## bromellite (BeO), lithium substituting for beryllium (LiBe), charge -1, atom: Be with 4 O at 1.58 to 1.67 Å, 2.7 Å from the defect
r2SCAN meta-GGA results
ground-state q_Bader(Be): 1.72 e
change in Be Bader charge relative to the perfect crystal: 0.00 e